Simulation summary

| crystal | symmetry | method | real part of the dielectric function at 633 nm | imaginary part of the dielectric function at 633 nm |
|---|---|---|---|---|
| ScNbMo4 | F-43m | r2SCAN | 0.58 | 42 |
| Hg3Ga2I2 | P2/m | r2SCAN+rVV10 | 5.8 | 3.3 |